Simulation summary

According to r2SCAN meta-GGA, the 193Ir nuclear gamma resonance (NGR) spectrum of orthorhombic WRhIr4 in Cmmm, no. 65 has a mean isomer shift against Ir metal of 0.34 mm/s. At the r2SCAN meta-GGA level, the 193Ir nuclear gamma resonance (NGR) spectrum of orthorhombic Sc2Ir5Si3 in Cmc21, no. 36 shows a mean isomer shift against Ir metal of -0.08 mm/s. According to r2SCAN meta-GGA, the 193Ir nuclear gamma resonance (NGR) spectrum of tetragonal Rh12Ir3Cu in P4/mmm, no. 123 has a mean isomer shift against Ir metal of 0.71 mm/s. According to r2SCAN meta-GGA, the 193Ir Mössbauer spectrum of Ni13Ir3 in Amm2 has a mean isomer shift against Ir metal of 0.92 mm/s. According to r2SCAN meta-GGA, the 193Ir nuclear gamma resonance (NGR) spectrum of tetragonal Nb4MoIr5 in P4/mmm, no. 123 has a mean isomer shift against Ir metal of 1.08 mm/s. According to r2SCAN meta-GGA, the 193Ir Mössbauer spectrum of NiIr8 in I4/mmm has a mean isomer shift against Ir metal of 0.18 mm/s. At the r2SCAN meta-GGA level, the 193Ir nuclear gamma resonance (NGR) spectrum of tetragonal Ti2CrCoIr2Ga2 in P-4m2, no. 115 shows a mean isomer shift against Ir metal of 0.59 mm/s.